r²SCAN-D4/SMD//B3LYP-D4 predicts that Ge–Si bond scission in aqueous Ge(SiH3)3-SiH3, a molecular model of SiGe, by H2O with the aid of H3PO4 (reactants plus 3 explicit H2O, etchant conc. 1 M, direct non-adduct route) (remark: this method missed its lab check; ωB97M-V's barriers for Ge and SiGe are far above those from measured etch rates) has a Gibbs energy barrier at 25 °C (largest rise from the reactants or any minimum reached first) of 192.0 kJ/mol and a log10 of the Eyring rate per bond in s⁻¹ (25 °C, 1 mol/L of etchant) of -20.8.

HSE gives a Mg vacancy (V_Mg) in MgO (Fm-3m, cubic) (net magnetization 4 μB (q = +2), 3 μB (q = +1)) (remark: the spin is unsure; the carrier changes its orbital on the way; from an extrapolated curve; such barriers missed their lab check, and real ones can be far lower) a Marcus capture barrier (hole capture at charge +1) of 0.21 eV.

r²SCAN gives Al2Cu (I4/mcm, tetragonal) (C16 phase, under uniaxial tensile stress along [100]) a volume change (at 1% tensile strain) of 0.5 %, a volume change (at 2.5% tensile strain) of 1.2 %, a volume change (at 5% tensile strain) of 2.3 %, a volume change (at 7.5% tensile strain) of 3.6 %, a volume change (at 8.1% tensile strain) of 3.8 % and a volume change (at 8.8% tensile strain) of 4.0 %.

ωB97M-V without VV10//ωB97X-D3(BJ) gives gaseous SbCl3(PMe3) (name: trichloro(trimethylphosphine)antimony) a dipole moment of 5.30 D.

dielectric-dependent r²SCAN hybrid on r²SCAN geometries predicts that bismuth on the phosphorus sublattice at the In-core 90° Shockley partial dislocation in InP (F-43m, cubic) (Burgers vector 1/6⟨112⟩, line along ⟨110⟩, glide plane (111), core structure: glide set, with the double-period reconstruction, one defect per 16.7 Å of line) (remark: the same calculation in r2SCAN missed its lab check in Si; the core shifts or is rebuilt, so it depends on the defects' spacing; includes the potential of a charged line, which depends on the cell) has a binding energy to the dislocation (positive if they attract, Fermi level 64% of the way up the gap, charge +2 at the core and 0 in the bulk) of 0.75 eV.

r²SCAN+rVV10 gives Mg 3-atom cluster supported on TiN(111) with a complete O layer occupying the next layer of N sites (minimum-energy configuration found, non-reacted with the surface) (remark: this method missed its lab check; an idealized termination) a binding energy per atom against isolated adatoms (positive if bound) of -0.23 eV, an energy to detach one atom as an isolated adatom of -0.27 eV, an energy per atom relative to the bulk metal of -0.72 eV and a binding energy per atom against free atoms (positive if bound) of 2.54 eV.

r²SCAN gives the complex formed by substitutional C and substitutional Zn (C_Si–Zn_Si) in c-Si (energetically preferred configuration in each charge state) a lowest principal value of the elastic dipole (positive if it expands the crystal) (charge -2, Fermi level at the valence band top) of -14.6 eV, a middle principal value of the elastic dipole (positive if it expands the crystal) (charge -2, Fermi level at the valence band top) of -14.6 eV and a highest principal value of the elastic dipole (positive if it expands the crystal) (charge -2, Fermi level at the valence band top) of -12.5 eV.

rev-vdW-DF2 predicts that the splitting of Ni(C2H4)Cl* into NiCl* and C2H4* on the Ni2Al3(10-11) surface with aluminum as the outermost layer (remark: this method missed its lab check; a bond is so stretched that an adsorbate may be little more than its pieces; the barrier may be too low, as DFT didn't follow the whole path) has an activation barrier from the adsorbed reactant of 0.69 eV.

DD-PBE0 on HSE06 geometries predicts that the complex formed by a Mn-for-Ga substitution and a P-for-N substitution (Mn_Ga–P_N) in wurtzite GaN (P6_3mc, hexagonal) (charge 0, spin 2, about C3v symmetry, nucleus: N with 4 Ga at 1.98 to 2.01 Å, 2.65 Å from the atom with the most spin) has an isotropic ¹⁴N hyperfine coupling a of 0.99 MHz, an axial ¹⁴N hyperfine coupling b (A∥ = a + 2b) of 0.21 MHz, a quadrupole coupling eQVzz/h of ¹⁴N of 0.49 MHz and a net spin on the atom (in its Voronoi cell) of 0.011 electrons.

r²SCAN predicts that Mn on Al's site in rhombohedral LaAlO3 (R-3c) (in its lowest form at each charge) (remark: rough, as the host's stress is far from linear; not checked against measurements) has a pressure coefficient of the transition level's height above the valence band (0/-1) of 43 meV/GPa and a pressure coefficient of the transition level's depth below the conduction band (0/-1) of -49 meV/GPa.

HSE06-D3(BJ)//r²SCAN+rVV10 gives the reaction AsH* → As* + H* (decomposition of an adsorbed fragment; the group's H moves to a surface Ge atom that is three or more bonds from its site) bridging neighbouring atoms of two dimers in one row (Ge and Ge) on otherwise clean Ge(001)-2×1 (2.56 nm² cell) (remark: r2SCAN+rVV10 missed its lab check on barriers; a spin crossing wasn't calculated; its electronic state is in doubt; other bonds change too; the surface rearranged as it relaxed) an activation barrier of 1.22 eV and a reverse barrier of 1.52 eV.

r²SCAN on HSE06 geometries gives the complex formed by a Ca-for-Zr substitution and an O vacancy (Ca_Zr–V_O) in monoclinic ZrO2 (P2_1/c, monoclinic) (charge -1, spin 1/2, on the O site with 3 Zr at a mean 2.09 Å, about C1 symmetry, nucleus: O with 4 Zr at 2.10 to 2.27 Å, 4.97 Å from the atom with the most spin) (remark: in a test radical the isotropic part was over 25% off the all-electron value) an isotropic ¹⁷O hyperfine coupling a of -7.42 MHz and an axial ¹⁷O hyperfine coupling b (A∥ = a + 2b) of -1.43 MHz.

LAK on r²SCAN geometries predicts that a Ga atom (bonded to 4 O; 2.75 Å from the defect) at interstitial H (charge -1; as a hydroxyl; nearest metals Ga at 2.4 Å, Zn at 2.5 Å, Ga at 2.7 Å, Zn at 2.8 Å and Ga at 2.9 Å) in amorphous Ga-Zn oxide (Ga:Zn = 2:1) (remark: such values missed their lab check; a learned potential made the glass; metals trap two of the electrons; includes a lasting rearrangement of the glass) has a quadrupole coupling C_Q of ⁷¹Ga of 17.2 MHz.

rev-vdW-DF2//r²SCAN+rVV10 predicts that the reaction HfH3* + F* + H2(g) → HfH4* + HF(g) at a top Hf atom (originally bonded to 6 F) on a-HfOF2 (1.39 nm² surface cell) (remark: not checked against measurements; one site of one small amorphous model) has a reaction energy of the ligand's uptake of 1.79 eV.

r²SCAN with half a core hole predicts that an O atom (neighbours Ga at 1.94 Å (which has 4 O), Zn at 1.98 Å (4 O), Ga at 1.99 Å (6 O); 2.19 Å from the defect) at an O vacancy (charge 0; the missing O was bonded to 3 Ga; nearest metals Ga at 1.6 Å, Ga at 2.5 Å, Zn at 2.6 Å, Ga at 2.6 Å and Ga at 3.3 Å) in amorphous In-Ga-Zn-O (In:Ga:Zn = 1:3:2) (remark: such values missed their lab check; a learned potential made the glass) has a shift of the onset of the O K-edge absorption (relative to the same atom without the defect) of 0.15 eV and a shift of the centroid of the O K-edge absorption (relative to the same atom without the defect) of 0.05 eV.

G0W0@ωB97X-D3(BJ)//ωB97X-D3(BJ) gives gaseous SiF3(OPh) (name: trifluoro(phenoxy)silane) a binding energy of occupied level 13 (counted from the highest, with levels of like energy grouped) of 16.7 eV, a binding energy of occupied level 14 (counted from the highest, with levels of like energy grouped) of 16.8 eV, a binding energy of occupied level 15 (counted from the highest, with levels of like energy grouped) of 17.0 eV, a binding energy of occupied level 16 (counted from the highest, with levels of like energy grouped) of 17.4 eV, a binding energy of occupied level 17 (counted from the highest, with levels of like energy grouped) of 18.5 eV and a binding energy of occupied level 18 (counted from the highest, with levels of like energy grouped) of 18.7 eV.